| Compound | Symmetry | Case | Method | Remark | Result |
|---|---|---|---|---|---|
| amorphous In-Ga oxide (In:Ga = 3:1) | - | metal with a share of the trapped electrons at an O vacancy (charge 0) | LAK on r2SCAN geometries | such values missed their lab check; a learned potential made the glass; some sites may ionize in a larger cell | ⁷¹Ga nuclear quadrupole coupling constant C_Q (mean absolute value, 9 sites with Ga in that position) 17.3 MHz; magnitude of the weakest ⁷¹Ga NMR quadrupolar coupling C_Q among 9 such Ga sites 10.4 MHz; absolute ⁷¹Ga C_Q (highest of 9 sites where that metal is Ga) 23.2 MHz; site-to-site variation (1σ) in the magnitude of the ⁷¹Ga nuclear quadrupole coupling constant C_Q among 9 gallium sites 4.5 MHz |
| one Cl atom replacing one O atom in amorphous In-Ga-Zn oxide (In:Ga:Zn atomic ratio 2:2:1) | - | at an O site originally bonded to In at 2.12 Å, Zn at 2.13 Å, In at 2.19 Å, In at 2.25 Å, Fermi level at the conduction band minimum, against ½Cl2 and ½O2 | HSE06 | a learned potential made the glass; not checked against measurements; one site in one model | charged-state formation energy (q = +1) 1.33 eV |
| Si40C44H60 model of a-SiC:H at 42 at% H | - | reaction Si-H + HCl → Si-Cl + H2 of one molecule with one Si-H bond, at one 1.49 Å bond picked for a low transition state, with the attacked Si bonded to 1 H and 3 C, and the leaving H to 1 Si, at the transition state | r2SCAN+rVV10 | the glass is a bond-switching model | wavenumber of the imaginary mode with the remaining glass immobilised 334 cm-1; Si–H distance for the scissile bond (attacked to departing atom) 1.87 angstrom; Si(attacked)–Cl(molecule) distance 2.79 angstrom; Cl(molecule)–H(transferred) distance 1.97 angstrom; distance between the leaving H and the transferred H 0.81 angstrom |
| aqueous-phase Si–Ge bond scission in the SiGe cluster model Si(GeH3)(OH)2-GeH3 by HO2⁻ without O–O cleavage in the anion | - | with 3 extra explicit water molecules and 1 M etchant, via an associative route | ωB97M-V/SMD//B3LYP-D4 | this method missed its lab check | ΔE_elec of the product complex vs. separated reactants -149.3 kJ/mol |
| uncharged aqueous species [Pt(C3H2O4)(H2O)2] | - | square planar, singlet, ligand bound by 2 carboxyl O; ligand, in any protonation state: malonate | B3LYP-D4/C-PCM with 12 explicit outer waters | - | average Pt–O bond distance for coordinated carboxy groups 2.002 angstrom; d_avg(Pt–OH₂) 2.056 angstrom; number of hydrogen bonds donated to outer-sphere water molecules 4; number of H-bonds accepted from outer-shell waters 6 |
| otherwise H-covered 4H-SiC(0001) with bilayer steps | - | reaction CH3Cl(g) → CH3* + Cl* (dissociative adsorption; CH3 goes to the C atom and Cl to the Si atom) at an atom of a step's edge and a top atom bonded to it (bare C and bare Si), 2.62 nm² cell | HSE06-D3(BJ)//r2SCAN+rVV10 with a ωB97M-V cluster correction | not checked against measurements | E_ads before reaction (negative = bound) -0.87 eV; E_rxn (product vs. separated reactants) -3.89 eV |
| amorphous HfO2 between Ti3AlC(001) electrodes | - | O atom (bonded to 3 Hf at 2.04 to 2.19 Å and 1 Ti at 2.08 Å; 2.1 Å into the amorphous HfO2 from the electrode's outer plane) in a stack | r2SCAN | one small model of the interface; the stack's own moments are left out | ground-state Bader charge of O -1.45 e; electron gain on the core-hole atom in bands within about 1 eV of the Fermi level -0.02 |
| the gas-phase reaction SnMe3(SMe) → SnMe3 + SMe | - | - | PBE0-D3(BJ) | - | initial-state Sn-S bond length for the ligand that is lost 2.415 angstrom; sum of Wiberg-Mayer bond orders to the leaving ligand 0.88; relaxed force constant of the breaking bond 181 N/m; sum of Bader atomic charges over the leaving ligand in the reactant -0.49 e; D_e (frozen fragment geometries) 311 kJ/mol |
| In(EtCp) adsorbed on α-cristobalite SiO2(101) with 4.9 single silanols per nm² | - | adsorbed without dissociation, 0.61/nm² | r2SCAN+rVV10 | - | net charge of the adsorbed species by Bader partitioning 0.06 e; adsorbate-induced shift of the vacuum level -0.44 eV |
| dissociative attachment of a free electron to TaH2Cl3 (gas phase, products TaHCl3⁻ and H) | - | - | r2SCAN-D4//ωB97X-D3(BJ) | not checked against measurements | thermodynamic threshold energy at 0 K 1.03 eV |
| reaction Rh(C2H4)2(acac)* → Rh(CH3C(O)CHC(CH2)O)(C2H4)2* + H* on Rh(111) | - | acac: acetylacetonate | rev-vdW-DF2 | this method missed its lab check; it probably has a faster way to split | reaction barrier measured from the adsorbed reactant 0.45 eV; E_a,app (from the gas-phase reactant) -2.02 eV |
| gaseous TaF3(OH)2 | - | - | PBE0-D3(BJ) | - | r_min(Ta–F), centre to ligand 1.860 angstrom; longest Ta–F distance from central atom to ligand 1.885 angstrom; Ta-O bond length (central atom to ligand) 1.880 angstrom; q(Ta) of the central atom, IAO 2.13 e; QTAIM charge on the central Ta 3.17 e |
| N-for-O substitution in a monoclinic HfO2(010) stack with TiN(001) electrodes on both sides and 7.5 extra O per nm² | - | interface 1, m-HfO2 side, 10.0 Å from the electrode's surface plane, site bonded to 3 Hf, 9.4×10¹³ /cm² | LAK | one site in one model | charge state q(E_F = E_F,electrode) -1 e; Bader electrons gained by the electrode from the defect -0.36; nitrogen Bader charge -1.72 e |
| amorphous mixed oxide of indium, gallium and zinc in the atomic proportions 1:1:2 | - | H atom (neighbours Zn at 1.67 Å (which has 3 O), Zn at 1.72 Å (3 O), In at 2.36 Å (5 O); nearest O at 2.71 and 2.72 Å) at an O vacancy holding one H (charge +1; as H on metal; the missing O was bonded to 1 In, 1 Ga and 2 Zn; nearest metals Zn at 1.9 Å, Zn at 1.9 Å, In at 2.3 Å, Ga at 2.9 Å and Ga at 3.6 Å) | r2SCAN | such values missed their lab check, which had only other elements; a learned potential made the glass | NQCC C_Q for ²H 0.052 MHz; EFG asymmetry parameter η 0.74 |
| CoCp(CO)2 adsorbed on bare amorphous InGaZnO4 | - | adsorbed without dissociation, 0.86/nm² | RPBE-D3//r2SCAN+rVV10 | not checked against measurements; one small patch, and a learned potential made the glass; a bond of the surface opens | adsorption energy E_ads (negative = exothermic) -1.78 eV |
| the gas-phase reaction SiH3F → SiH3 + F | - | - | a collision-limit estimate on ωB97M(2)//PBE0-D3(BJ) | not checked against measurements | upper bound on log10(k∞/s⁻¹) at 200 °C -51.7; upper bound on log10(k∞/s⁻¹) at 300 °C -39.7; upper bound on log10(k∞/s⁻¹) at 400 °C -31.2 |
| orthorhombic CaGa | Cmcm | r2SCAN-relaxed structure, a < c < b | HSE06 | the lattice has imaginary phonons at 295 K in one or more functionals | mean Fermi velocity v_F 7.80 ×10⁵ m/s |
| gaseous TaI2⁻ | - | triplet, anion of: tantalum diiodide | PBE0-D3(BJ)//ωB97X-D3(BJ) | a ground state's spin is unsure | electronic energy difference E(quintet) − E(triplet) -0.08 eV |
| SiH on the (111) surface of iridium | - | - | r2SCAN+rVV10//rev-vdW-DF2 | the same calculation in rev-vdW-DF2 missed its lab check | formation energy with SiH4(g) and H2(g) as reference states -2.34 eV |
| gas-phase dissociation Zn(OH)(dmap) → Zn(OH) + dmap | - | dmap: 1-dimethylamino-2-propoxo | PBE0-D3(BJ)//ωB97X-D3(BJ) | not checked against measurements | D_0 3.98 eV |
| gas-phase fragmentation of the SiCl3(NiPr2)⁻ anion to Cl⁻ and neutral SiCl2(NiPr2) | - | - | ωB97M-V//ωB97X-D3(BJ) | not checked against measurements | dissociation energy at 0 K 1.38 eV |
| chlorinated monoclinic HfO2(-111), with 9.2 Cl per nm² | - | reaction Hf* + 4 Cl* + 4 HCOOH(g) → Hf vacancy + Hf(HCOO)4(g) + 4 HCl(g) at a top Hf atom (originally bonded to 4 O and 3 Cl), 1.31 nm² cell | RPBE//r2SCAN+rVV10 | r2SCAN+rVV10 missed its lab check on which materials etch; includes the strain of a crowded layer; may include a rearrangement of the surface | energy of the overall reaction per atom removed -1.63 eV |
| *SiBr3CH3 → *SiBr2CH3 + *Br on t-WSi2(112) (tetragonal phase, Si-terminated) | - | - | RPBE//rev-vdW-DF2 | - | E_a,app (from the gas-phase reactant) 0.99 eV |
| gas-phase reaction HfCp(NMe2)3 + HF → HfCpF(NMe2)2 + HNMe2 | - | - | transition-state theory on ωB97M(2)//PBE0-D3(BJ) | not checked against measurements; the reactants first form a complex; the barrier from the reactants' complex may be much higher | log10 of the effective first-order rate constant in s⁻¹ for 100 Pa of coreactant at 200 °C 6.9; log10 of the effective first-order rate constant in s⁻¹ for 100 Pa of coreactant at 300 °C 6.0; log10 of the effective first-order rate constant in s⁻¹ for 100 Pa of coreactant at 400 °C 5.4 |